Calculated properties

| formula | space group | system | functional | remark | result |
|---|---|---|---|---|---|
| a-InGaZnO$_{4}$ cooled at a rate of 270 × 10¹² K/s | - | Zn atom (bonded to 4 O; 3.61 Å from the defect) at interstitial H (charge +1; as a hydroxyl; nearest metals Zn at 2.4 Å, Zn at 2.5 Å, Ga at 2.6 Å, In at 2.8 Å and Zn at 2.8 Å) | HSE06 on r2SCAN geometries | such values missed their lab check; a learned potential made the glass; includes a lasting rearrangement of the glass | quadrupole coupling C_Q of ⁶⁷Zn 15.6 MHz |
| bixbyite In2O3 | Ia-3 | Fe on In's site, charge +1, spin 2, on the In site with 6 O at a mean 2.19 Å, about C2 symmetry, nucleus: O with 1 Fe at 1.87 Å and 3 In at 2.29 to 2.39 Å, 1.87 Å from the atom with the most spin, mean of 2 alike | PBEsol on HSE06 geometries | - | isotropic ¹⁷O hyperfine coupling a -4.00 MHz; axial ¹⁷O hyperfine coupling b (A∥ = a + 2b) 3.42 MHz; quadrupole coupling eQVzz/h of ¹⁷O -4.31 MHz; net spin on the atom (in its Voronoi cell) 0.099 electrons |
| isolated neutral Cu–Hg atom pair | - | pair energy minus the sum of the isolated-atom energies, lowest state found | scalar-relativistic r2SCAN | not checked against measurements | interaction energy (2.4 Å apart) -0.572 eV |
| cubic Ir | Fm-3m | densely packed step exposing a triangular microfacet (step B) on the (111) facet, obtained from the unreconstructed stepped (775) surface with single-layer steps and 14.9 Å terraces | DFT-PBEsol | such dipoles came out smaller than the few measured ones | step dipole moment per period (positive if it lowers the work function) 0.229 D |
| AlH3(N(CH3)3) adsorbed on Al/Co-terminated CoAl(110) | - | - | rev-vdW-DF2 | - | shortest bond from adsorbate Al to surface Co 2.41 Å; shortest bond from adsorbate Al to surface Al 2.79 Å; shortest bond from adsorbate H to surface Co 1.54 Å; Al-N bond length within the adsorbate 2.10 Å; longest C-N bond length within the adsorbate 1.49 Å; longest Al-H bond length within the adsorbate 1.92 Å |
| RhH(PF$_{3}$)$_{4}$* → RhH(PF$_{3}$)$_{3}$* + PF$_{3}$* on Rh(111) precovered with 5.1 P atoms/nm² | - | simulation cell of 1.57 nm² in the surface plane | r2SCAN+rVV10//rev-vdW-DF2 | the same calculation in rev-vdW-DF2 missed its lab check on clean surfaces' barriers; the surface itself rearranges; the slab's lower magnetic state isn't used | reverse activation barrier from the separately adsorbed products 3.08 eV |
| SiCH3 adsorbate on TaSi2(10-12), Si-terminated | - | - | rev-vdW-DF2 | - | net Bader charge on the adsorbate -0.11 e; work function change on adsorption (one adsorbate per 1.53 nm²) -0.24 eV; highest harmonic wavenumber of the adsorbate 3027 cm-1 |
| a rearranged form of amorphous SiO2 with F, after replacing 2.8 O per nm² by 2 F each | - | 1.45 nm² cell | HSE06//r2SCAN+rVV10 | one patch of a glass that a learned potential made | highest occupied level of the slab's upper half (relative to vacuum) -10.37 eV; lowest unoccupied level of the slab's upper half (relative to vacuum) -1.94 eV |
| a-Al$_{2}$O$_{3}$ (7.2 OH/nm²) | - | reaction [C2H5O]* + Mo(cht)(CO)3 → [C2H5O]Mo(cht)(CO)2* + CO (Mo(cht)(CO)3 = tricarbonyl(cycloheptatriene)molybdenum) at a full inhibitor layer of ethanol (bound by EtOH + OH* → C2H5O* + H2O; 5.4 per nm²), 1.11 nm² slab cell, gas phase at 10 Pa | transition-state theory on r2SCAN+rVV10 | not checked against measurements; a spectator ligand has slipped on or left its metal; an unconfirmed saddle; one patch of a glass that a learned potential made; the slab has a lower form; with estimated vibrations | Arrhenius activation energy of the reaction from the adsorbed state (250 °C) 2.43 eV; log10 of the prefactor of the reaction from the adsorbed state in s⁻¹ (250 °C) 11.8; log10 of the rate constant of the reaction from the adsorbed state in s⁻¹ (250 °C) -11.6; log10 of the reverse rate constant in s⁻¹ (250 °C) 7.5; log10 of the reaction probability per collision (250 °C) -24.1 |
| cubic LiRuGa$_{2}$ | Fm-3m | - | PBEsol + Boltzmann transport | the same calculation in r2SCAN missed its lab check | electron mean free path at 295 K, as ρλ over the phonon-limited resistivity 4.64 nm; current-weighted electron mean free path at 295 K 5.06 nm |
| the transition state of the gas-phase reaction CH3C(O)OH + SiCl(OSiH3)3 → HCl + Si(OSiH3)3(OC(O)(CH3)) | - | singlet path; second reactant: a molecular model of a chloride; surface modeled: silica | ωB97X-D3(BJ) | - | magnitude of the imaginary frequency 89 cm-1; total Hirshfeld charge on the first reactant's atoms 0.29 e |
| LaI | P63/mmc | r2SCAN structure | LAK | the structure isn't fully relaxed; without dispersion, so weakly bound layers or chains may lie too far apart | mean Fermi velocity 4.94 ×10⁵ m/s |
| diamond cubic Si | Fd-3m | Sc on Si's site, in its lowest form at each charge | DFT-HSE06 | a charge isn't stable at this strain | transition level above the valence band top at +2% biaxial strain in the (001) plane in the most favourable orientation (+1/0) -0.058 eV |
| monoclinic (P21/c) Hf0.5Zr0.5O2 with Gd on 12.5% of the cation sites and compensating vacancies on 3.12% of the O sites | - | clamped to the polar phase's (001) plane at 0% biaxial strain, in its own lowest orientation, one quasi-random Hf14Zr14Gd4O62 cell | DFT (LDA) | not checked against measurements | shortest edge of the pseudocubic cell 5.044 Å; middle edge of the pseudocubic cell 5.206 Å; longest edge of the pseudocubic cell 5.270 Å |
| SiMe3(OEt) adsorbed on Ru(0001), with a full layer of H in fcc hollows | - | coverage 0.99 per nm², intact | r2SCAN+rVV10 | - | net Bader charge on the adsorbate -0.02 e; work function change on adsorption -0.43 eV |
| isolated neutral K–Ti atom pair | - | lowest-energy state found, separate α and β spatial orbitals | scalar-relativistic r2SCAN | - | expectation value of S² (0.5 Å apart) 0.76; expectation value of S² (0.6 Å apart) 0.75; expectation value of S² (0.7 Å apart) 0.75; expectation value of S² (0.8 Å apart) 3.75; expectation value of S² (0.9 Å apart) 3.75; expectation value of S² (1 Å apart) 8.75 |
| single ruthenium atom on the (111) face of silver | - | - | DFT-PBEsol | the same calculation in r2SCAN+rVV10 missed its lab check on barriers | hopping diffusion barrier in the easiest direction 0.034 eV |
| isolated neutral Cl–Pt atom pair | - | lowest-energy electronic solution found, head-on encounter, energy as E$_{CM}$ | scalar-relativistic PBE0 | not checked against measurements; lacks spin-orbit coupling, which matters here | distance of closest approach (at 1 eV) 1.681 Å; distance of closest approach (at 3 eV) 1.621 Å; distance of closest approach (at 10 eV) 1.487 Å; distance of closest approach (at 30 eV) 1.301 Å; distance of closest approach (at 100 eV) 1.058 Å |
| substitutional La_Hf defect at the (010) 180° domain wall of Pca2_1 HfO$_{2}$ | - | with the tetragonal pattern kept and the polar layers in register, at -1% biaxial strain across the polar axis, charge -1, defect at (0, 0, 0) of the non-polar parent's cell, one defect per 53 Å² of wall | HSE06 on r2SCAN+rVV10 geometries | not checked against measurements; uncorrected for its images' field, which can attract the wall | size of its energy difference between the two domains 0.001 eV |
| zinc-blende Ge$_{0.5}$Si$_{0.5}$ | F-43m | Al interstitial (Al$_{i}$) | HSE06 + a hydrogenic model with r2SCAN's band mass | a lower state may be missing; may be too deep; this method missed its lab check | transition level above valence band (+1/0) 1.07 eV; transition level below conduction band (+1/0) 0.02 eV |
| a-HfO$_{2}$ (6.7 OH/nm²) | - | reaction O-H* + HfCp(NMe2)3 → O-Hf(C5H5)(NMe2)2* + HNMe2 (HfCp(NMe2)3 = (cyclopentadienyl)tris(dimethylamido)hafnium) at a full inhibitor layer of aniline (bound by aniline + OH* → C6H6N* + H2O; 4.2 per nm²), less one molecule per cell,, 1.19 nm² slab cell, gas phase at 10 Pa | transition-state theory on ωB97M-V//r2SCAN+rVV10 | not checked against measurements; a surface atom is drawn up, over an unknown barrier; an unconfirmed saddle; one patch of a glass that a learned potential made; with estimated vibrations | Arrhenius activation energy of the reaction from the adsorbed state (250 °C) 1.66 eV; log10 of the rate constant of the reaction from the adsorbed state in s⁻¹ (250 °C) -5.8; log10 of the reverse rate constant in s⁻¹ (250 °C) 9.3; log10 of the reaction probability per collision (250 °C) -16.9 |
| clean (110) surface of molybdenum | - | N atom (in N2; bonded to N, and to 3 Mo of the surface; one of 2 alike) of reacted N2O (split into N2 (on Mo) and O (on Mo)), adsorption density 0.89 nm⁻² | r2SCAN+rVV10 | other products may be lower | bond length N-N 1.31 Å; shortest bond length N-Mo (to the surface) 2.10 Å; longest bond length N-Mo (to the surface) 2.22 Å; height above the adsorbate-free surface's top heavy atom 1.4 Å |
| the gas-phase dissociation AlH2(SiH3)⁺ → AlH(SiH3) + H⁺ | - | - | ωB97M-V//ωB97X-D3(BJ) | not checked against measurements | dissociation energy at 0 K 8.07 eV |
| reaction Co(Cp)* → Co(cyclo[CCHCHCHCH])* + H* on Co/Si-terminated CoSi(100) precovered with 13.7 Si per nm² | - | simulation cell of 1.17 nm² in the surface plane | RPBE//rev-vdW-DF2 | the surface itself rearranges; the layer rearranges into a higher form than its reference, and a lower one may exist | activation barrier from the adsorbed reactant 2.03 eV |